According to PET-OMAD-S (machine-learned potential), a neutral Au-on-La antisite defect in La2PtAu3Al4 in P-4m2 (30-atom cell, μ_i = μ_i(pure element)) has a formation enthalpy of 3.04 eV.
According to PET-OMAD-S (machine-learned potential), a neutral Ge interstitial in Ge2Si9C in Cm (36-atom cell, μ_i = μ_i(pure element)) has a formation enthalpy of 3.55 eV.
At the r2SCAN+rVV10 level, a neutral vacancy on the Ti sublattice in ordered TiW0.5Mo0.5Te4 in P-6m2 (48-atom cell, μ_i = μ_i(pure element)) (remark: doubtful: the cell, or its vacuum, may be too small for this result) shows a formation enthalpy of 3.08 eV.
At the PBEsol level, a neutral vacancy on the O sublattice (site 4 of 4) in Hf3GeO8 in P2/m (24-atom cell, μ_i = μ_i(pure element)) shows a formation enthalpy of 6.89 eV.
According to r2SCAN, a neutral vacancy on the Te sublattice in PtGeTe in P213 (24-atom cell, μ_i = μ_i(pure element)) has a formation enthalpy of 2.36 eV.
According to r2SCAN-L, a neutral Ti-on-Nb antisite defect in Ti3Nb2Al2C3 in R-3m (40-atom cell, μ_i = μ_i(pure element)) (remark: doubtful: it includes the strain energy of another functional's geometry) has a formation enthalpy of -0.34 eV.
According to LDA, a neutral Mn-on-Sn antisite defect in Zr6MnSn2 in P-62m (27-atom cell, μ_i = μ_i(pure element)) (remark: doubtful: it includes the strain energy of another functional's geometry) has a formation enthalpy of 3.27 eV.
According to r2SCAN, a neutral vacancy on the Pd sublattice in PtPd2Cu9 in P4/mmm (48-atom cell, μ_i = μ_i(pure element)) has a formation enthalpy of 1.86 eV.
According to r2SCAN+rVV10, a neutral Au-on-Ga antisite defect (site 2 of 2) in Sc4AuGa3 in P4/mmm (32-atom cell, μ_i = μ_i(pure element)) (remark: doubtful) has a formation enthalpy of -0.56 eV.
At the PBEsol level, a neutral Si-on-Al antisite defect in YAlSi in P31m (54-atom cell, μ_i = μ_i(pure element)) shows a formation enthalpy of 0.44 eV.
At the r2SCAN level, a neutral Ge-on-Li antisite defect in LiZrCoGe in F-43m (32-atom cell, μ_i = μ_i(pure element)) shows a formation enthalpy of 3.11 eV.
According to r2SCAN, a neutral vacancy on the Sn sublattice in Ag4Sn3Se8 in R-3m (30-atom cell, μ_i = μ_i(pure element)) has a formation enthalpy of 2.29 eV.
According to PBEsol, a neutral vacancy on the Au sublattice in ordered Cs0.5K1.5AuSb in Pm (32-atom cell, μ_i = μ_i(pure element)) (remark: doubtful) has a formation enthalpy of 1.15 eV.
According to r2SCAN+rVV10, a neutral Zn interstitial in ordered Mg0.5Zn0.5O in Pmc21 (32-atom cell, μ_i = μ_i(pure element)) has a formation enthalpy of 4.39 eV.
According to r2SCAN, a neutral vacancy on the O sublattice (next to 2 Ru and 1 W) in WRuO4 in Cmmm (24-atom cell, μ_i = μ_i(pure element)) has a formation enthalpy of 4.45 eV.
According to r2SCAN, neutral O at an interstitial site in MnPt4Pd3 in I4/mmm (32-atom cell, μ_i = μ_i(pure element)) has a formation enthalpy of 1.30 eV.